Calculated properties

reaction Ir(EtCp)* + O* → Ir(cyclo[C(CH2CH2)CHCHCHCH])* + OH* on Ir(100) | rev-vdW-DF2 (remark: this method missed its lab check) | activation energy relative to the separately adsorbed reactants 1.11 eV